Compound, System, Method, Remark, "Log10 of the reaction probability per collision from the gas (300 °C, if the layer doesn't block it)"
the reaction CH3CH2OH* → CH3CHOH* + H* on Ir(111) precovered with 1.9 (EtCp) per nm², 1.61 nm² cell, harmonic transition-state theory on r²SCAN+rVV10//rev-vdW-DF2, the same calculation in rev-vdW-DF2 missed its lab check on clean surfaces' barriers; any barrier to entering the layer is left out, -1.6